Calculated properties

Calculations on the pre-reactive complex for gas-phase ligand exchange between Nb(CH₃)₃Cl₂ and SiH₃N(CH₃)₂ to give Nb(N(CH₃)₂)(CH₃)₃Cl and SiH₃Cl (total electron spin 0) with ωB97X-D3(BJ) yield a Si-Cl distance (bond that the reaction forms) of 3.05 Å and a Si-Cl Mayer bond order (bond that the reaction forms) of 0.08.
With ωB97X-D3(BJ), we obtain for the transition state of the gas-phase ligand exchange RhCl3 + SiH3N(CH3)2 → Rh(N(CH3)2)Cl2 + SiH3Cl (singlet path) a Si-Cl distance (forming bond) of 2.32 Å and a Si-Cl Mayer bond order (forming bond) of 0.65.
Calculations on the reactant complex of the gas-phase ligand exchange ScCp2Cl + SiH3N(CH3)2 → Sc(N(CH3)2)Cp2 + SiH3Cl (total electron spin 0) with ωB97X-D3(BJ) yield a Si-Cl distance (bond that the reaction forms) of 3.13 Å and a Si-Cl Mayer bond order (bond that the reaction forms) of 0.09.